Computed values

[PBEsol] NiSbSe (Pmn2₁, #31): compression modulus = 104 GPa
[HSE12] MgHg2TeSSe (P21): calculated band-gap energy = 1.6 eV
[DD-r2SCANH] CsKMnF₂Cl₄ (I4̄m2, #119): maximum atom-resolved spin moment = 3.307 Bohr magnetons
[r2SCAN+rVV10] ordered CrSe₁.₂₅S₀.₇₅ (Cm, #8): volume per atom = 18 Å³/atom
[EAM (force field)] ZrTiPd (I4mm) (remark: doubtful: it relaxed to a cell whose proportions differ from the given one's by over 8%): compression modulus = 142 GPa
[CHGNet 0.3.0 (machine-learned potential)] CoSb2-type iridium pernitride, (010) plane strained biaxially by +2.4%, remaining dimensions unchanged (remark: doubtful): lowest q = 0 optical phonon frequency ν_opt (minus sign if imaginary) = 67.95 1/cm
[r2SCAN] BeCu2BrCl3 (Cm), -2.4% biaxial strain in the (010) plane: volume per atom = 21 Å³/atom
[r2SCAN] MnFeF₆ (R3̄, #148) (remark: not the ground state): density of electronic states g(E) within roughly 0.2 eV on either side of the Fermi level = 0.330 states/eV per atom, spin polarization near the Fermi level = 99.36 %, maximum atom-resolved spin moment = 4.127 Bohr magnetons
[r2SCAN] CdZn₃SSe₃ (P3m1, #156): ε_s = 9
[HSE06] AgInSnTe₃Se (P1, #1): calculated minimum vertical band gap = 1.386 eV
[r2SCAN] KTlCu₄Nb₂S₈ (Pm, #6) (remark: doubtful): hole conductivity effective mass (directional harmonic mean) = 1.235 m_e
[HSE06] PbCrF₆ (R3̄, #148): magnetic moment = 0.2 μB per atom